Calculated properties

[r²SCAN] (101)-oriented Ca3Al2N4 surface (P212121, orthorhombic) (remark: may be polar): surface energy = 1.58 J/m2
[r2SCAN+rVV10] (10-11)-oriented WC-type ZrSe surface: surface energy = 1.65 J/m2
[r2SCAN+rVV10] In7GaSe20 (Cm), (10-1) surface: surface energy = 0.15 J/m2
[r2SCAN+rVV10] (111)-oriented La4GeAsTe2 surface (P2/m, monoclinic): surface energy = 0.71 J/m2
[GGA-PBEsol] (110)-oriented HfNi4Au surface (F-43m, cubic), ISPIN = 1: surface energy = 2.52 J/m2
[r2SCAN+rVV10] (10-11)-oriented Pd2SnTe surface (P-6m2, hexagonal): surface energy = 1.00 J/m2
[r2SCAN+rVV10] (001)-oriented Li2ZnSnS4 surface (I-42m, tetragonal): surface energy = 0.63 J/m2
[r²SCAN] (105)-oriented YRhGe2 surface (Immm, orthorhombic): surface energy = 1.19 J/m2
[r2SCAN+rVV10] (411)-oriented Ca5Pt3 surface (I4/mcm, tetragonal): surface energy = 0.86 J/m2
[r²SCAN] (010)-oriented triclinic Ag2Mo2O7 surface: surface energy = 0.34 J/m2
[r2SCAN+rVV10] (100)-oriented Ga7AlSe20 surface (Cm, monoclinic): surface energy = 0.20 J/m2
[r²SCAN] (10-12)-oriented SrPbLa8Si6O26 surface (P3, trigonal): surface energy = 1.04 J/m2
[r²SCAN] Tl2AsSe (P4/mmm), (001) surface: surface energy = 0.27 J/m2
[r²SCAN] (10-1)-oriented Ba2GaGeP surface (P21/m, monoclinic): surface energy = 0.47 J/m2
[r²SCAN] (10-11)-oriented Ta3GeC2 surface (P63/mmc, hexagonal): surface energy = 1.91 J/m2
[r²SCAN] (103)-oriented SbAsSe3 surface (Pnma, orthorhombic): surface energy = 0.13 J/m2